Calculated properties

Within rev-vdW-DF2, the band of the symmetric Ru-C stretch of CH2 bonded to C and three Ru (mixed with the skeletal bend at Ru bonded to C and 9 Ru; one mode per cell) at the reacting site before the step Et* → CH2=CH2* + H* (earlier: Et is adsorbed alone) on bare Ru(0001) (1.0 nm² cell) is found to have a mean bond distance of the stretching bonds of 2.209 angstrom.